PBE predicts that tetragonal Bi1 Cd4 O4 Y1 [P4/mmm, no. 123] has an enthalpy of formation of -1.17 eV per atom.
r2SCAN predicts that MgHgSeTe [R3m] has a lowest zone-centre optic mode frequency (negative when imaginary) of 32.11 cm^-1.
PBEsol gives rhombohedral ordered SnS1.75Se0.25 [R3m, no. 160] a calculated energy band gap of 0.84 eV.
PBE predicts that a sheet of WMoO6 (remark: doubtful) has a VBM depth below vacuum of 8.13 eV.